Simulation summary

At the MACE-MPA-0 (machine-learned potential) level, Y4PtCu3 (space group Pmm2) shows a bulk modulus B0 of 67 GPa.